Simulation summary

When TiRhPdGa (space group I-4m2) is calculated with r2SCAN meta-GGA, the spectral reflectance R(λ) at 450 nm is 53 %, the spectral reflectance R(λ) at 550 nm is 52 %, the spectral reflectance R(λ) at 633 nm is 51 % and the spectral reflectance R(λ) at 650 nm is 51 %.
When HfMo2 (space group P6_3/mmc) is calculated with r2SCAN meta-GGA, the bare plasma frequency ωpl is 4.02 eV, the vF,rms is 4.54 ×10⁵ m/s, the bulk resistivity × electron mean free path is 15.0 ×10⁻¹⁶ Ω m², the minimum plasma frequency is 3.57 eV, the Drude plasma energy (maximum over directions) is 4.23 eV and the ρλ product along the best axis is 14.1 ×10⁻¹⁶ Ω m².